## am-InGaZnO$_{4}$, Ga atom (with a share of the trapped electrons; neighbours O at 1.92, 1.93 and 1.96 Å; nearest metal Zn at 2.49 Å; 1.6 Å from the defect) at an O vacancy holding one H (charge -1; as H on metal; the missing O was bonded to 2 Ga and 1 Zn; nearest metals Ga at 1.6 Å, Zn at 1.6 Å, Ga at 1.9 Å, Zn at 3.6 Å and Ga at 3.8 Å)
r²SCAN results
remark: such values missed their lab check; a learned potential made the glass; metals trap two of the electrons, and in HSE06 such forms are almost never as stable as charge +1; includes a lasting rearrangement of the glass
quadrupole coupling C_Q of ⁷¹Ga: 26.9 MHz
field-gradient asymmetry η: 0.68